In-Ga-Zn oxide (amorphous, 2:3:1 metal atomic ratio), O atom (bonded to 1 In and 2 Ga; 3.99 Å from the defect) at interstitial H (charge -1; as a hydroxyl; nearest metals Ga at 2.1 Å, Ga at 2.3 Å, In at 2.4 Å, Zn at 2.7 Å and Zn at 3.2 Å) / r2SCAN (remark: not checked against measurements; a learned potential made the glass; the structure isn't a minimum in HSE06; metals trap two of the electrons, and in HSE06 such forms are almost never as stable as charge +1; without the cell's charged background, about 0.2 eV higher per unit of positive charge; with the core hole its sign may differ) / initial-state O 1s binding-energy shift (relative to its element's mean in the defect-free film): -0.29 eV / initial-state O 1s binding-energy shift (relative to the same atom without the defect): 0.01 eV
amorphous In-Zn oxide (In:Zn = 2:1), O atom (bonded to 3 In and 1 Zn; 2.76 Å from the defect) at an O vacancy (charge +2; the missing O was bonded to 2 In and 2 Zn; nearest metals Zn at 2.1 Å, In at 2.4 Å, Zn at 2.5 Å, In at 2.7 Å and In at 3.2 Å) / r2SCAN (remark: not checked against measurements; a learned potential made the glass; without the cell's charged background, about 0.2 eV higher per unit of positive charge; with the core hole its sign may differ) / initial-state O 1s binding-energy shift (relative to its element's mean in the defect-free film): 0.41 eV / initial-state O 1s binding-energy shift (relative to the same atom without the defect): 0.26 eV
amorphous In-Ga-Zn oxide (In:Ga:Zn = 2:1:3), O atom (bonded to 2 In and 1 Ga; 3.91 Å from the defect) at interstitial H (charge -1; as a hydroxyl; nearest metals Zn at 2.3 Å, Zn at 2.4 Å, Zn at 2.5 Å, Zn at 2.6 Å and In at 2.8 Å) / r2SCAN (remark: not checked against measurements; a learned potential made the glass; metals trap two of the electrons, and in HSE06 such forms are almost never as stable as charge +1; includes a lasting rearrangement of the glass; without the cell's charged background, about 0.2 eV higher per unit of positive charge; with the core hole its sign may differ) / initial-state O 1s binding-energy shift (relative to its element's mean in the defect-free film): 0.30 eV / initial-state O 1s binding-energy shift (relative to the same atom without the defect): 0.16 eV
amorphous In-Ga-Zn oxide (In:Ga:Zn = 3:2:1), O atom (bonded to 3 In and 1 Ga; 3.46 Å from the defect) at interstitial H (charge -1; as H on metal; nearest metals In at 1.8 Å, In at 1.9 Å, In at 2.7 Å, In at 3.0 Å and Zn at 3.2 Å) / r2SCAN (remark: not checked against measurements; a learned potential made the glass; usually not the lowest form at this charge; without the cell's charged background, about 0.2 eV higher per unit of positive charge; with the core hole its sign may differ) / initial-state O 1s binding-energy shift (relative to its element's mean in the defect-free film): -0.11 eV / initial-state O 1s binding-energy shift (relative to the same atom without the defect): -0.05 eV
amorphous In-Ga mixed oxide with a molar In-to-Ga ratio of 1:5, O atom (bonded to 3 Ga; 3.41 Å from the defect) at an O vacancy (charge 0; the missing O was bonded to 3 Ga; nearest metals Ga at 1.4 Å, Ga at 1.7 Å, Ga at 2.8 Å, Ga at 3.1 Å and Ga at 3.3 Å) / r2SCAN (remark: not checked against measurements; a learned potential made the glass; includes a lasting rearrangement of the glass; with the core hole its sign may differ) / initial-state O 1s binding-energy shift (relative to its element's mean in the defect-free film): -0.70 eV / initial-state O 1s binding-energy shift (relative to the same atom without the defect): 0.02 eV
In-Ga-Zn oxide (amorphous, 1:4:1 metal atomic ratio), O atom (bonded to 2 In, 1 Ga and 1 Zn; 3.03 Å from the defect) at an O vacancy (charge 0; the missing O was bonded to 3 Ga; nearest metals Ga at 1.2 Å, Ga at 1.7 Å, Ga at 3.0 Å, Zn at 3.1 Å and Ga at 3.5 Å) / r2SCAN (remark: not checked against measurements; a learned potential made the glass; with the core hole its sign may differ) / initial-state O 1s binding-energy shift (relative to its element's mean in the defect-free film): -0.20 eV / initial-state O 1s binding-energy shift (relative to the same atom without the defect): -0.17 eV
In-Ga-Zn oxide (amorphous, 1:3:2 metal atomic ratio), O atom (bonded to 1 In, 1 Ga and 2 Zn; 3.07 Å from the defect) at an O vacancy (charge +2; the missing O was bonded to 1 In, 1 Ga and 2 Zn; nearest metals Ga at 2.0 Å, Zn at 2.1 Å, Zn at 2.5 Å, In at 2.7 Å and Ga at 3.5 Å) / r2SCAN (remark: not checked against measurements; a learned potential made the glass; includes a lasting rearrangement of the glass; without the cell's charged background, about 0.2 eV higher per unit of positive charge; with the core hole its sign may differ) / initial-state O 1s binding-energy shift (relative to its element's mean in the defect-free film): 0.00 eV / initial-state O 1s binding-energy shift (relative to the same atom without the defect): 0.18 eV
amorphous In-Zn oxide (In:Zn = 5:1), O atom (of a hydroxyl; neighbours In at 2.16 Å (which has 6 O), In at 2.25 Å (5 O); H at 0.981 Å; 0.98 Å from the defect) at interstitial H (charge +1; as a hydroxyl; nearest metals In at 2.6 Å, In at 2.6 Å, In at 2.6 Å, In at 2.8 Å and In at 3.4 Å) / r2SCAN (remark: not checked against measurements; a learned potential made the glass; without the cell's charged background, about 0.2 eV higher per unit of positive charge; with the core hole its sign may differ) / initial-state O 1s binding-energy shift (relative to its element's mean in the defect-free film): 0.52 eV / initial-state O 1s binding-energy shift (relative to the same atom without the defect): 1.17 eV